formula, system, method, remark, result
a free-standing (001) film of 6 cation layers cut from monoclinic (P21/c) Hf0.5Zr0.5O2, "Hf and Zr in alternate planes, with 1 × (O replaced by NH) on each face per 27 Å² cell", r²SCAN+rVV10, not checked against measurements; sensitive to the arrangement of H, "average cation–NH bond length for NH coordinated to 2 cations on the lower-vacuum-level face 2.12 Å; mean net charge per NH from Bader analysis (bound to 2 cations, lower-vacuum-level face) -1.17 e; avg. O bond length (O CN = 2, lower-E_vac side) 2.02 Å; avg. O Bader charge (bound to 2 cations, lower-E_vac face) -1.29 e; avg. O bond length (O CN = 3, lower-E_vac side) 2.05 Å; avg. O Bader charge (bound to 3 cations, lower-E_vac face) -1.29 e"
"substrate-free ZrO₂ film with a thickness of 6 cation layers, cut parallel to the (001) plane of the polar Pca21 crystal", "27 Å² surface cell with NH occupying 1 of the O sites on each side, polar along [001], faces identified by polarization as cut", r²SCAN+rVV10, "not checked against measurements; the film left that phase as it relaxed, and what it became depends on the search", "average cation–NH bond length for 2-fold coordinated NH on the positive polar surface 2.13 Å; avg. Bader partial charge of NH (bound to 2 cations, positive polar surface) -1.17 e; average bond length of 2-fold coordinated O at the positive polar surface 2.03 Å; avg. Bader charge of O (CN = 2, +P surface) -1.29 e; average bond length of 3-fold coordinated O at the positive polar surface 2.06 Å; avg. Bader charge of O (CN = 3, +P surface) -1.29 e"